Calculated properties

| Formula | Space group | Method | Result | expt. |
|---|---|---|---|---|
| Co5 O8 | No. 166 | r2SCAN+U | density 5.44 g/cm³; energy above competing phases 156 meV/atom | - |
| B4 O12 Ti3 Y1 | No. 155 | DFT-r2SCAN | density 3.77 g/cm³; energy above competing phases 43 meV/atom; cohesive energy 6.82 eV/atom | - |
| LaVO3 | I4/mcm | r2SCAN+U | density 6.54 g/cm³; energy above competing phases 7 meV/atom | - |
| As1 Cd1 K1 | No. 187 | DFT-r2SCAN | density 4.12 g/cm³; energy above competing phases 37 meV/atom; cohesive energy 2.12 eV/atom | - |
| Cl3 Cr1 K1 | No. 72 | r2SCAN+U | density 2.67 g/cm³; energy above competing phases 10 meV/atom | - |
| K3 O13 U4 | No. 139 | DFT-r2SCAN | density 7.02 g/cm³; energy above competing phases 120 meV/atom; cohesive energy 6.10 eV/atom; states at Fermi level 0.55 per eV per atom | - |
| AlSb | F-43m | r2SCAN+rVV10 | density 4.23 g/cm³; energy above competing phases -238 meV/atom; cohesive energy 3.51 eV/atom | density 4.26 g/cm³ (300 K), cohesive energy 652 kJ/mol, or 3.38 eV per atom (heats of formation) |
| Cl2 I1 W1 | No. 5 | r2SCAN+U+rVV10 | density 5.84 g/cm³ | - |